DFT results

MgZnSe2 (magnesium zinc selenide) (space group I-42d) by PET-OMAD-S (machine-learned potential) (remark: without LO-TO splitting) → highest optical phonon frequency at Γ 286 cm^-1
intermetallic Sc3Ru2Tl (space group P4/mmm) by PET-OMAD-S (machine-learned potential) (remark: without LO-TO splitting) → highest optical phonon frequency at Γ 319 cm^-1
MgNiTh2N4 (space group Pmm2), +3% shear strain between [001] and [100] by r2SCAN meta-GGA (remark: without LO-TO splitting) → highest optical phonon frequency at Γ 602 cm^-1
YAlN2 (yttrium aluminum nitride) (space group P2/m) by DFT (PBEsol) (remark: without LO-TO splitting) → highest optical phonon frequency at Γ 741 cm^-1
YZrF6 (yttrium zirconium fluoride) (space group Fm-3m), +0.5% strain applied along the [110] axis by DFT (PBEsol) (remark: without LO-TO splitting) → highest optical phonon frequency at Γ 533 cm^-1
MgHgZn2Se4 (space group P-4m2) by r2SCAN meta-GGA (remark: without LO-TO splitting) → highest optical phonon frequency at Γ 319 cm^-1
K3NaN4I2 (space group Cm) by DFT (PBEsol) (remark: without LO-TO splitting) → highest optical phonon frequency at Γ 1901 cm^-1
BSb (space group P42/mnm) by r2SCAN meta-GGA (remark: without LO-TO splitting) → highest optical phonon frequency at Γ 664 cm^-1
intermetallic YHfPt4Al2 (space group P-6m2) by PET-OMat-S (machine-learned potential) (remark: without LO-TO splitting) → highest optical phonon frequency at Γ 309 cm^-1
full-Heusler TiFe2Ge by HSE06 hybrid DFT (remark: without LO-TO splitting) → highest optical phonon frequency at Γ 323 cm^-1
W2S (tungsten sulfide) (space group P4/nmm) by BEEF-vdW (remark: without LO-TO splitting) → highest optical phonon frequency at Γ 257 cm^-1
LaAlSeS (space group Pm), biaxially strained by +1.6% in the (001) plane by HSE06 hybrid DFT (remark: without LO-TO splitting) → highest optical phonon frequency at Γ 328 cm^-1